Simulation summary

crystal & space group & system & functional & remark & result \\
\hline
Cu adatom on Al/Cu-terminated D513 Cu2Al3(10-10) & - & bulk-truncated surface, most stable termination & RPBE + transition-state theory with r2SCAN vibrations & the same calculation in r2SCAN missed its lab check on pure metals' adatoms; its lowest form is Cu on Al's site plus Al adatom; a lower form of the defect may exist; this ideal face wouldn't be stable in equilibrium & log10 D of the defect itself, not weighted by its concentration, in cm²/s at 300 °C across [010] -7.3; log10 of the mass-transfer surface diffusivity δ$_{s}$·D$_{s}$ in cm^3/s across [010] at 100 °C, stoichiometric composition -22.6; log10 of the mass-transfer surface diffusivity δ$_{s}$·D$_{s}$ in cm^3/s across [010] at 300 °C, stoichiometric composition -18.3; log10 of the mass-transfer surface diffusivity δ$_{s}$·D$_{s}$ in cm^3/s across [010] at 400 °C, stoichiometric composition -17.1 \\
Rh vacancy on Si-terminated B20 RhSi(110) & - & bulk-truncated surface, most stable termination & RPBE + transition-state theory with r2SCAN vibrations & the same calculation in r2SCAN missed its lab check on pure metals' adatoms; a lower path may exist & log10 of the defect diffusion coefficient along [001] in cm²/s at 300 °C -18.9; decimal logarithm of the thickness-weighted surface mass diffusivity δD in cm³/s at 100 °C, [001] direction, in the stoichiometric crystal -45.1; decimal logarithm of the thickness-weighted surface mass diffusivity δD in cm³/s at 300 °C, [001] direction, in the stoichiometric crystal -32.6; decimal logarithm of the thickness-weighted surface mass diffusivity δD in cm³/s at 400 °C, [001] direction, in the stoichiometric crystal -29.1 \\
NiSi (nickel silicide) & No. 62 & Si_Ni-V_Ni pair & r2SCAN + transition-state theory with r2SCAN vibrations & this method missed its lab check on diffusion in compounds; a lower path may exist & log10(D$_{defect}$,a / cm² s⁻¹) at 300 °C -21.4 \\
the Ru vacancy on Al/Ru-terminated Os2Al3-type Ru2Al3(110) & - & ideal cut & PBEsol + transition-state theory with r2SCAN vibrations & the same calculation in r2SCAN missed its lab check on pure metals' adatoms; this ideal face wouldn't be stable in equilibrium; uses lower magnetic states in which it wasn't relaxed & log10 of the defect diffusion coefficient along [-110] in cm²/s at 300 °C -17.9; decimal logarithm of the thickness-weighted surface mass diffusivity δD in cm³/s at 100 °C, [-110] direction, in the stoichiometric crystal -40.6; decimal logarithm of the thickness-weighted surface mass diffusivity δD in cm³/s at 300 °C, [-110] direction, in the stoichiometric crystal -30.0; decimal logarithm of the thickness-weighted surface mass diffusivity δD in cm³/s at 400 °C, [-110] direction, in the stoichiometric crystal -27.1 \\